Calculated properties

[mBEEF] Ga3NPAs (space group Imm2, orthorhombic), (010) surface, 3.7 Å thick film (remark: doubtful: it includes the strain energy of another functional's geometry): surface energy σ = 0.46 J/m²
[DFT-HSE06] Rb2NbO3F (space group I4mm, tetragonal), (100) surface, 8.0 Å thick film: surface energy σ = 0.44 J/m²
[DFT-PBEsol] BaNiO2 (space group Cmcm, orthorhombic), (100) surface, 11.3 Å thick film: surface energy σ = 1.09 J/m²
[PET-OMAD-S (machine-learned potential)] Ta5W (space group Cmmm, orthorhombic), (010) surface, 20.8 Å thick film: surface energy σ = 2.54 J/m²